At the GGA-PBEsol level, the (1 0 0) face of TlInF3 (I4/mmm, No. 139) (8.6 Å thick film) shows a surface energy σ of 0.27 J m-2.
According to r²SCAN, the (0 0 1) face of NiCu (I4_1/amd, No. 141) (15.7 Å thick film) (remark: doubtful) has a surface energy σ of 2.08 J m-2.
According to AM05, the (11-20) face of MgHg2Zn2Te5 (R3m, No. 160) (4.5 Å thick film) (remark: doubtful: it includes the strain energy of another functional's geometry) has a surface energy σ of 0.19 J m-2.
According to HISS, the (110) surface of PtAgCu2 (P4/mmm) (7.9 Å film) (remark: doubtful: it includes the strain energy of another functional's geometry) has a surface energy σ of 1.44 J m-2.